At the LDA level, IrNa2F6 (#162) (at 15 gigapascals) (remark: doubtful: it relaxed to a cell whose proportions differ from the given one's by over 8%) shows a density of states within about 0.2 eV of the Fermi level of 0.735 states/eV per atom, a spin polarisation near the Fermi level of -82.12 % and a largest spin moment on one atom of 0.571 μB.
At the r2SCAN level, Sn2Si3 (Imma) (on the lattice of Ge2Si3) shows a density of states within about 0.2 eV of the Fermi level of 0.048 states/eV per atom.
According to r2SCAN, ZnPd6Ta (#123) (at 3 gigapascals) has a density of states within about 0.2 eV of the Fermi level of 0.357 states/eV per atom.
According to PBEsol, SnMg3Ag2Zr2 (#69) (fixed Zr2Ag2In3Sn cell) has a density of states within about 0.2 eV of the Fermi level of 0.649 states/eV per atom.
According to PBEsol, orthorhombic PdGe has a density of states within about 0.2 eV of the Fermi level of 0.242 states/eV per atom.
At the HSE06 level, In2AgAuNi (#156) (uniaxially strained by -3% along [11-20]) shows a density of states within about 0.2 eV of the Fermi level of 0.340 states/eV per atom.
At the LDA level, TlSb2 (P6/mmm) shows a density of states within about 0.2 eV of the Fermi level of 0.494 states/eV per atom.
At the LDA level, Rh5IrTi2 (#139) shows a density of states within about 0.2 eV of the Fermi level of 0.936 states/eV per atom.
According to LDA, Fe2VCSn (#123) (remark: not the ground state) has a density of states within about 0.2 eV of the Fermi level of 0.960 states/eV per atom, a spin polarisation near the Fermi level of -29.66 % and a largest spin moment on one atom of 1.768 μB.
At the PBEsol level, YS (P63/mmc) (started as NiAs type) shows a density of states within about 0.2 eV of the Fermi level of 0.556 states/eV per atom, a mean Fermi velocity of 4.684 10⁵ m/s and an energy relative to the rocksalt structure of 128.2 meV/atom.
According to LDA, Ti6C (#162) (fixed Sc6C cell) has a density of states within about 0.2 eV of the Fermi level of 1.495 states/eV per atom.
At the WC level, In2Sc6N (#225) shows a density of states within about 0.2 eV of the Fermi level of 0.958 states/eV per atom.
According to SG4, AlCuSe2 (#31) has a density of states within about 0.2 eV of the Fermi level of 0.022 states/eV per atom.
According to r2SCAN+rVV10, SiSe3 (P21/m) has a density of states within about 0.2 eV of the Fermi level of 0.138 states/eV per atom.
According to SG4, VB (#141) (at 10 gigapascals) has a density of states within about 0.2 eV of the Fermi level of 0.319 states/eV per atom.
At the r2SCAN level, BiTe (#225) (-0.75% isotropic strain within the (001) plane) shows a density of states within about 0.2 eV of the Fermi level of 0.763 states/eV per atom, a mean Fermi velocity of 12.16 10⁵ m/s, an energy relative to the unstrained cell of 1.605 meV/atom and a mean in-plane stress, positive in tension of -1.049 GPa.
According to vdW-DF, Ni2Rh4Ti2B (#139) (uniaxially strained by +2% along [110]) has a density of states within about 0.2 eV of the Fermi level of 0.662 states/eV per atom.
According to PBEsol, In4Ni2Pt (#166) (uniaxially strained by +3% along [0001]) has a density of states within about 0.2 eV of the Fermi level of 0.521 states/eV per atom, an energy relative to the unstrained cell of 1.892 meV/atom and a uniaxial stress, positive in tension of 1.063 GPa.
At the rVV10 level, HfTe2 (#194) shows a density of states within about 0.2 eV of the Fermi level of 0.289 states/eV per atom.
At the LDA level, RuCo3Ir (#160) shows a density of states within about 0.2 eV of the Fermi level of 1.409 states/eV per atom, a spin polarisation near the Fermi level of -11.35 % and a largest spin moment on one atom of 1.414 μB.
At the HISS level, Ag2Cu4MoTi (#115) shows a density of states within about 0.2 eV of the Fermi level of 0.326 states/eV per atom, a spin polarisation near the Fermi level of -13.72 % and a largest spin moment on one atom of 3.010 μB.
At the r2SCAN level, Cu6Ir (#69) shows a density of states within about 0.2 eV of the Fermi level of 0.439 states/eV per atom.
At the optPBE-vdW level, Co7Ni2 (#71) (fixed Ni2Cu7 cell) shows a density of states within about 0.2 eV of the Fermi level of 1.177 states/eV per atom, a spin polarisation near the Fermi level of -74.17 % and a largest spin moment on one atom of 1.689 μB.
According to r2SCAN, SnHf2O (#43) (at 4 gigapascals) has a density of states within about 0.2 eV of the Fermi level of 0.229 states/eV per atom.